We ran PW91 on Al₄NiRh₂Mn (space group Cmmm) and found that its average DOS within approximately ±0.4 eV of the Fermi level is 0.455 states/eV per atom, its spin polarisation near the Fermi level is -26.43 % and its highest spin moment of any atom is 1.091 μ_B.
When MnIr (space group C2/m) (under biaxial strain of +0.75% in the (001) plane) is calculated with DFT-PBEsol, the average DOS within approximately ±0.4 eV of the Fermi level is 0.905 states/eV per atom, the highest spin moment of any atom is 2.692 μ_B, the energy difference ΔE with respect to the unstrained lattice is 1.665 meV per atom and the average in-plane stress (σxx + σyy)/2 (tensile > 0) is 3.271 GPa.